compound & symmetry & case & functional & remark & result \\
\hline
LiGeBO₄ & No. 82 & (100) surface & the study of adsorption in HSE06 (starting from r²SCAN's structures) & - & ΔE_ads(OH) at the HSE06 level 1.13 eV \\
LiTi₂S₄ & No. 12 & (100) surface & the study of adsorption in HSE06 (starting from r²SCAN's structures) & - & ΔE_ads(OH) at the HSE06 level 1.26 eV; hybrid-DFT (HSE06) adsorption energy for *Cl 0.07 eV; difference in adsorption energy (Cl minus OH) at the HSE06 level -1.185 eV \\
Pd₄Se & No. 114 & (112) surface & the study of adsorption in HSE06 (starting from r²SCAN's structures) & on one of two sides that nearly tie & ΔE_ads(OH) at the HSE06 level 0.50 eV; difference in adsorption energy (O minus OH) at the HSE06 level 1.29 eV \\
paramontroseite vanadium dioxide & - & (101) surface & the study of adsorption in HSE06 (starting from r²SCAN's structures) & - & ΔE_ads(OH) at the HSE06 level 0.25 eV \\
Mn₅O₈ & No. 12 & (31-1) surface & the study of adsorption in HSE06 (starting from r²SCAN's structures) & - & ΔE_ads(OH) at the HSE06 level 1.05 eV \\
Ni₄TiGeO₈ & No. 216 & (100) surface & the study of adsorption in HSE06 (starting from r²SCAN's structures) & on one of two sides that nearly tie & ΔE_ads(OH) at the HSE06 level 0.59 eV \\
AlGeO3 & P-31m & (10-10) surface, slab: large & the study of adsorption in HSE06 (starting from r²SCAN's structures) & - & ΔE_ads(OH) at the HSE06 level 1.58 eV \\
Zn3Ta2O8 & C2/c & (110) surface & the study of adsorption in HSE06 (starting from r²SCAN's structures) & - & ΔE_ads(OH) at the HSE06 level 2.27 eV \\
SrSiO3 & P-1 & (001) surface & the study of adsorption in HSE06 (starting from r²SCAN's structures) & - & ΔE_ads(OH) at the HSE06 level 2.29 eV \\
Rb₂CeTe₃O₁₂ & No. 166 & (01-12) surface & the study of adsorption in HSE06 (starting from r²SCAN's structures) & - & ΔE_ads(OH) at the HSE06 level 1.86 eV \\
spinel zinc indate & - & (100) surface & the study of adsorption in HSE06 (starting from r²SCAN's structures) & - & ΔE_ads(OH) at the HSE06 level 1.71 eV \\
beta-Y2Si2O7 & C2/m & (110) surface & the study of adsorption in HSE06 (starting from r²SCAN's structures) & - & ΔE_ads(OH) at the HSE06 level 1.86 eV \\